Simulation summary

Formula	Symmetry	System	Method	Result	lab value
molybdic anhydride (MoO3)	Cc	-	HSE06	computed energy gap 3.69 eV	MoO3 (Pnma): band gap = 2.9 eV
HgBr	I4/mmm	-	r²SCAN+rVV10	computed energy gap 2.16 eV	-
K2Al2Si3O10	Fdd2	-	r2SCAN	density ρ 2.41 g/cc; energy relative to competing phases 22 meV atom⁻¹; crystal binding energy relative to isolated atoms 6.03 eV per atom	-
Li2MgAu3	P-3m1	-	r2SCAN	density ρ 11.01 g/cc; energy relative to competing phases 3 meV atom⁻¹; crystal binding energy relative to isolated atoms 3.08 eV per atom; DOS at the Fermi level 0.24 per eV per atom	-
cubic ZnIn2S4	Fd-3m	-	r²SCAN+rVV10	electron band mass 0.17 m₀	-
Ni3Cd2S2	R-3m	-	PBEsol	phonon-limited temperature coefficient of resistivity α (300 K) 0.37 % per K	-
2H-LiNbS2	-	temperature: 300, bands: hse06, carriers: holes, doping: 19	phonons at Γ and the response to a field (r²SCAN)	DC dielectric constant specified in the AMSET settings 14.7; effective polar optical phonon energy ħω_po 48 meV	-
YCd2InS4	P-3m1	-	HSE06	computed min. direct gap 1.95 eV; density ρ 4.47 g/cc; energy relative to competing phases 65 meV atom⁻¹	-
LiYTl2	Fm-3m	-	phonons alone in r²SCAN, at 300 K	electron MFP at 300 K from r²SCAN 9.9 nm	-
Hg2HfF6	R3m	-	r2SCAN	magnetization M 0.00 μ_B/atom	-
Cs2SnBr2Cl2	I4/mmm	-	r²SCAN+rVV10	magnetization M 0.00 μ_B/atom	-
Sc(CN2)F	Pmmm	-	HSE06, on the structure from r²SCAN, of the electrons alone	index of refraction calculated with HSE06 1.828; HSE06 birefringence 0.677	-